Mn2CrV (#225) was studied in r²SCAN, where its site moments (V) equals -2.08 μB, its site moments (Cr) equals -2.98 μB and its site moments (Mn) equals 3.35 μB. Within r2SCAN+rVV10, PuICl2 (#63) is found to have a site moments (Pu) of 4.80 μB and a site moments (I) of -0.04 μB. Li4Ce3USe8 (R-3m) was studied in r²SCAN, where its site moments (Ce) equals 1.03 μB and its site moments (U) equals 2.62 μB. Within r2SCAN+rVV10, Sr2HgUS5 (Cmc21) is found to have a site moments (U) of 1.89 μB. Within r²SCAN, PtSrAsO6 (#149) is found to have a site moments (Pt) of 0.27 μB and a site moments (O) of 0.10 μB. NiTi2O10P2 (#14) was studied in r2SCAN+U, where its site moments (Ni) equals 1.71 μB. Pb2PuCl8 (C2/m) was studied in r2SCAN+rVV10, where its site moments (Pu) equals 3.83 μB. GdK3Br6 (#5) was studied in r2SCAN+rVV10, where its site moments (Gd) equals 6.97 μB. Within r²SCAN, Co17Sc2 (#166) is found to have a site moments (Sc) of -0.41 μB. CuMnMg14 (#187) was studied in r²SCAN, where its site moments (Mn) equals 4.26 μB. PuK2CsCl6 (#146) was studied in r2SCAN+rVV10, where its site moments (Pu) equals 4.71 μB. Within r2SCAN+rVV10, TiMn2S6 (#164) is found to have a site moments (Mn) of 3.02 μB.